Calculated properties

Compound; Space group; System; Method; Remark; Substitution energy [eV]
beta-SrCN2; -; As dopant on a N site (As(N)), 1 in 16; HSE06; doubtful: it includes the strain energy of another functional's geometry; 2.92
AgInSe2; R-3m; Ta dopant on an Ag site (Ta(Ag)), 1 in 13; r²SCAN; -; -0.19
ScCuSnS3; P21/m; Zn dopant on a Cu site (Zn(Cu)), 1 in 6; PBEsol; -; 0.39
In3AlN4; P3m1; Zn dopant on an In site (Zn(In)) (site 1 of 6), 1 in 18; PBEsol; -; 1.04
Cu3VS2Te2; Cmm2; Zn dopant on a Cu site (Zn(Cu)) (site 2 of 2), 1 in 12; r²SCAN+rVV10; -; 0.08
Pt2Ge; P31m; W dopant on a Pt site (W(Pt)) (11-fold site), 1 in 18; PBEsol; -; 2.17
L12 PdCu3; Pm-3m; Cr dopant on a Pd site (Cr(Pd)), 1 in 8; PBEsol; -; 1.50
Sb2SeTe2; P-1; Cl dopant on a Se site (Cl(Se)) (6-fold site), 1 in 6; rev-vdW-DF2; doubtful: it includes the strain energy of another functional's geometry; -0.43
VMoSb4; Cm; W substituting for Mo, 1 in 6; r²SCAN; -; 0.73
Fe2CoGaC; P2/m; B dopant on a C site (B(C)), 1 in 6; GAM; doubtful: it includes the strain energy of another functional's geometry; -0.70
Mg6LaIn2; P4/mmm; Ga dopant on an In site (Ga(In)), 1 in 8; PBEsol; -; -0.21
CdZn3Te4; P1; Ga dopant on a Cd site (Ga(Cd)), 1 in 4; PBEsol; doubtful; 0.86
ZrNi6Si4; P-6m2; Sn dopant on a Si site (Sn(Si)) (6-fold site), 1 in 12; HSE06; -; 1.66
Mg5RhCu4; P4/mmm; Ag substituting for Mg (site 2 of 3), 1 in 20; optB86b-vdW; doubtful: it includes the strain energy of another functional's geometry; 0.28
Hf2FePdCu2Al2; Pmm2; Au substituting for Pd, 1 in 4; BEEF-vdW; doubtful: it includes the strain energy of another functional's geometry; 0.64
MnRh4NiGa2; P4/mmm; Fe dopant on a Ni site (Fe(Ni)), 1 in 4; r²SCAN; -; -0.77
Li2TeI6; -; Sb dopant on a Te site (Sb(Te)) in a sheet, 1 in 7; r²SCAN; doubtful: it includes the strain energy of another functional's geometry; -0.32
YPt2Si; Pnma; Ge dopant on a Si site (Ge(Si)), 1 in 8; LDA; doubtful: it includes the strain energy of another functional's geometry; 0.60
La3AuS6; P-1; Y dopant on a La site (Y(La)) (7-fold site), 1 in 9; PBEsol; -; 0.26
Sc3SnO; C2/m; Bi dopant on a Sn site (Bi(Sn)), 1 in 6; HSE06; -; 0.71
Ta3Mo2; R-3m; Ti substituting for Ta (next to 7 Mo and 7 Ta), 1 in 21; PET-MAD-S 1.6 (machine-learned potential); -; -0.05
Sn3PtS5Te3; Cm; In dopant on a Sn site (In(Sn)) (site 1 of 3), 1 in 6; rVV10; -; -0.10
CaNiN; P42/mmc; Mg dopant on a Ni site (Mg(Ni)), 1 in 8; r²SCAN; -; 0.55
Mg2Si; Fm-3m; Ca dopant on a Mg site (Ca(Mg)), 1 in 16; optB88-vdW; doubtful: it includes the strain energy of another functional's geometry; -0.43
Cu2ZnSnS4; I-4; Sc substituting for Zn, 1 in 4; SCAN+rVV10; doubtful: it includes the strain energy of another functional's geometry; -1.62
V3Al2C; P4132; Pb dopant on an Al site (Pb(Al)), 1 in 8; PBEsol; -; 2.38
Pb2SeS; P4/mmm; Cl dopant on a Se site (Cl(Se)), under +0.75% of biaxial strain in the (001) plane, 1 in 8; PBEsol; -; -0.28
In2GaAlTe4; I-42m; Pb dopant on an In site (Pb(In)), 1 in 8; r²SCAN+rVV10; doubtful: the cell's symmetry or starting geometry may have kept it from a lower structure; 0.24
La5Pb3C; P63/mcm; P dopant on a C site (P(C)), 1 in 4; r²SCAN; -; -3.20
FeRhCo2N; P2/m; C substituting for N, 1 in 6; r²SCAN; -; 0.86
Pb7SnS8; P4/mmm; As dopant on a S site (As(S)) (site 3 of 4), 1 in 16; r²SCAN+rVV10; doubtful; 1.79
CsSrF3; Pm-3m; Sc substituting for Sr, 1 in 8; r²SCAN; -; 1.89